Calculated properties

cubic Y3InO in Pm-3m by PBEsol → V/N 21.0 A^3/atom
tetragonal In4Bi2SbSe in I-42m by SevenNet-0 (machine-learned potential) → ΔHf -0.14 eV atom⁻¹
tetragonal Zr2PdBi3 in P-4m2 by PET-MAD-S 1.6 (machine-learned potential) → isotropic shear modulus μ (Hill approximation) 28.96 GPa, VRH Young's modulus 77.86 GPa, c11 118.4 GPa, c12 84.60 GPa, c13 52.51 GPa, c33 134.1 GPa
orthorhombic Lu2Mn3NiGa4 in C222 by r2SCAN (remark: not the ground state) → net magnetic moment μ 1.09 μ_B/atom
LaAlPAs in Cm by LDA → ΔHf -0.79 eV atom⁻¹
rhombohedral Pb3SnSe3Te in R3m, -2% (0001) biaxial strain by PET-OMat-S (machine-learned potential) → V/N 30.3 A^3/atom
tetragonal Zr4CN2 in I4/mmm by rev-vdW-DF2 → V/N 14.1 A^3/atom
TaMo3 in P4/nmm by EAM (force field) → V/N 16.1 A^3/atom